DFT results

Crystal & Case & Theory & Remark & Thermodynamic charge-state transition energy (+3/0) measured from the valence band top of amorphous La2O3 [eV] \\
\hline
V_O+NH near the interface of amorphous La2O3 on amorphous SiO2 & at a depth of 0.5 Å in amorphous La2O3 from interface 1 & DFT-r2SCAN & one site in one model; the glass itself may hold the carrier; the passivant doesn't stay bonded at the defect; an unsure charge correction; its depth differs with its charge; the same calculation in HSE06 missed its lab check & 0.89 \\